formula  case  method  remark  result
Al(CH3)3Cl* → Al(CH3)2Cl* + CH3* on Ru(0001)  -  harmonic transition-state theory on r²SCAN+rVV10//rev-vdW-DF2  the same calculation in rev-vdW-DF2 missed its lab check on barriers; the path may not begin at the reactant's pose; only an estimate, as no saddle converged; further bonds break past the saddle  base-10 logarithm of the per-site reverse rate constant in s⁻¹ at 300 °C and unit coverages 0.6
a-Al2O3 (7.2 OH/nm²)  dicarbonyl(methylcyclopentadienyl)(nitrosyl)molybdenum adsorbed on a full inhibitor layer of acetylacetone (enol) (bound by Hacac + OH* → C5H7O2* + H2O; 3.6 per nm²), 1.11 nm² cell  transition-state theory on optB88-vdW//r²SCAN+rVV10  not checked against measurements; one patch of a glass that a learned potential made; the slab has a lower form; with estimated vibrations  Arrhenius desorption activation energy of the intact molecule at 250 °C 0.66 eV; lg(k_des/s⁻¹), molecular desorption, T = 150 °C 10.0; lg(k_des/s⁻¹), molecular desorption, T = 250 °C 11.5; lg(k_des/s⁻¹), molecular desorption, T = 350 °C 12.5
O-vacancy defect in a sandwich of Pt(111), amorphous HfO2 and Pt(111)  7.5 Å from the electrode's outer plane at interface 1, in the amorphous HfO2, at a site bonded to 4 Hf, 9.9×10¹³ per cm²  r2SCAN  one site in one model; the defect moves or rebonds away from this site; includes another atom's leaving its site  charge state of the defect when the electrode sets the Fermi level 2 e; number of electrons transferred from the defect to the electrode (Bader) 0.82; closest Hf-Hf approach across the vacancy 3.20 Å
hydrogenated amorphous silicon carbonitride (SiCN:H) with 39% H (modelled as Si36N22C28H54)  reaction Si-CH3 + NH3 → Si-NH2 + CH4 of one molecule with one Si-CH3 bond, at one 1.85 Å bond picked for a low product, with the attacked Si bonded to 2 N and 2 C, and the leaving C to 3 H and 1 Si at angles of 108°, 110° and 114° to the bond  transition-state theory on r²SCAN+rVV10  not checked against measurements; the glass is a bond-switching model; no tunnelling or back reaction  base-10 logarithm of the ZPE-inclusive rate prefactor in s⁻¹ at 25 °C 13.6; log10 of the first-order rate constant in s⁻¹ at 400 °C for a molecule adjacent to the bond -15.3; base-10 logarithm of the per-bond reaction rate in s⁻¹ under equilibrium with the gas phase (p = 1 bar, T = 400 °C) -20.5; base-10 logarithm of the ZPE-inclusive rate prefactor in s⁻¹ at 400 °C 12.5; log10 of the first-order rate constant in s⁻¹ at 900 °C for a molecule adjacent to the bond -3.8; base-10 logarithm of the per-bond reaction rate in s⁻¹ under equilibrium with the gas phase (p = 1 bar, T = 900 °C) -9.6
isolated Mo⁰–Bi⁰ atom pair  lowest electronic state found, relative to the separate atoms  scalar-relativistic LDA  not checked against measurements; lacks spin-orbit coupling, which matters here  energy relative to the separated atoms at R = 2 Å 1.090 eV; energy relative to the separated atoms at R = 2.2 Å -2.013 eV; energy relative to the separated atoms at R = 2.4 Å -2.978 eV
Ir(cyclo[CCHCHCHCH]) adsorbed on Al/Ir-terminated IrAl(110)  -  r²SCAN+rVV10//rev-vdW-DF2  the same calculation in rev-vdW-DF2 missed its lab check  formation energy relative to Ir(s), CH4(g) and H2(g) 6.82 eV
isolated Ti⁰–Co⁰ atom pair  lowest electronic state found  scalar-relativistic r²SCAN  -  energy of the second-lowest electron configuration found relative to the lowest at r = 0.4 Å 0.67 eV; energy of the second-lowest electron configuration found relative to the lowest at r = 0.45 Å 0.19 eV; energy of the second-lowest electron configuration found relative to the lowest at r = 0.5 Å 0.02 eV; energy of the second-lowest electron configuration found relative to the lowest at r = 0.7 Å 0.67 eV; energy of the second-lowest electron configuration found relative to the lowest at r = 0.8 Å 0.57 eV; energy of the second-lowest electron configuration found relative to the lowest at r = 0.9 Å 0.50 eV
single Ag atom on freestanding 1H-WSe2 monolayer with two adjacent Se vacancies in the top Se layer  -  RPBE on r²SCAN+rVV10 geometries  the same calculation in r2SCAN+rVV10 missed its lab check  binding energy at the global-minimum site with respect to the free atom, positive if bound 1.33 eV; energy at the penetration transition state, referenced to the free atom 3.01 eV; energy at the most stable site relative to an adatom on the pristine sheet -1.26 eV; ETS for penetration vs. adatom on the pristine sheet 3.07 eV